DFT-PBE gives PbFe2SnO6 [P4/mmm] (at 1.5 GPa) a magnetic moment per atom of 0.7 μB per atom.
optB88-vdW gives FeI₃O₉ [P6₃] (ε = +2.4% along [0001], all other strain components zero) (remark: not the ground state; doubtful) a magnetic moment per atom of 0.4 μB per atom.
DFT-r2SCAN predicts that CrSeTe [P3m1] ([0001], [11-20] shear strain component = +2.25%) has a magnetic moment per atom of 0.8 μB per atom.
PBE+D3(BJ) gives HfVS₄ [P-3m1] a magnetic moment per atom of 0.2 μB per atom.
DFT-PBE gives Ni5B [I4/mmm] a magnetic moment per atom of 0.2 μB per atom.
DFT-PBE gives La₃Co₄Pt₂Ge₆ [P4mm] a magnetic moment per atom of 0.1 μB per atom.
rSCAN predicts that ZrMn [Cmmm] (same cell size and shape as NbMn) has a magnetic moment per atom of 1.0 μB per atom.
DFT-PBEsol gives W₃MnCo₄P₄ [Pm] (-1.6% (010) biaxial strain) a magnetic moment per atom of 0.2 μB per atom.
DFT-PBE predicts that MnCu2 [Pnma] (+4.5% uniaxial strain along [100], other dimensions held) has a magnetic moment per atom of 0.0 μB per atom.
DFT-PBE predicts that Ir₂CoAl₃ [C2/m] (uniaxial strain ε = -2.4% along [010]) has a magnetic moment per atom of 0.0 μB per atom.
DFT-r2SCAN gives InNiHfF₇ [Cmcm] a magnetic moment per atom of 0.2 μB per atom.
DFT-r2SCAN gives MgCoO2 [R-3m] (at 6 GPa) a magnetic moment per atom of 0.8 μB per atom.